Simulation summary

gas-phase oxidative addition Ru(Me-amd)2(CO) + CH3OH → RuH(Me-amd)2(CH3O)(CO), Me-amd: N,N'-dimethylacetamidinate / ωB97X-D3(BJ) (remark: the path may end in a higher isomer of the product) / O-H distance (broken bond, in the product) 3.33 Å / O-H Mayer bond order (broken bond, in the product) 0.00 / Ru-O distance (new bond in the product) 2.01 Å / Ru-O Mayer bond order (new bond in the product) 0.69 / Ru-H distance (new bond in the product) 1.56 Å / Ru-H Mayer bond order (new bond in the product) 0.75
transition state of the gas-phase oxidative addition Cu(hfac) + H2O → CuH(hfac)(OH), singlet path; hfac: hexafluoroacetylacetonate / ωB97X-D3(BJ) / O-H distance (breaking bond) 1.75 Å / O-H Mayer bond order (breaking bond) 0.20 / Cu-O distance (forming bond) 1.77 Å / Cu-O Mayer bond order (forming bond) 0.94 / Cu-H distance (forming bond) 1.42 Å / Cu-H Mayer bond order (forming bond) 0.72
the gas-phase oxidative addition NbHCp2 + H2O → NbH2Cp2(OH) / ωB97X-D3(BJ) / O-H distance (broken bond, in the product) 2.36 Å / O-H Mayer bond order (broken bond, in the product) 0.00 / Nb-O distance (new bond in the product) 2.04 Å / Nb-O Mayer bond order (new bond in the product) 0.93 / Nb-H distance (new bond in the product) 1.74 Å / Nb-H Mayer bond order (new bond in the product) 0.88
transition state of the gas-phase oxidative addition Rh(EtCp) + CH3OH → RhH(CH3O)(EtCp), singlet PES / ωB97X-D3(BJ) / O-H distance (breaking bond) 1.29 Å / O-H Mayer bond order (breaking bond) 0.41 / Rh-O distance (forming bond) 2.10 Å / Rh-O Mayer bond order (forming bond) 0.38 / Rh-H distance (forming bond) 1.63 Å / Rh-H Mayer bond order (forming bond) 0.55